Calculated properties

crystal	space group	case	method	remark	result
NbPtAg3Pd	Pm	Pm ordered phase	PBEsol	-	V/N 16.0 Å^3/atom
Y5Sc3As2P6	R-3m	-	BEEF-vdW	doubtful: it includes the strain energy of another functional's geometry	ΔEf -1.54 eV atom⁻¹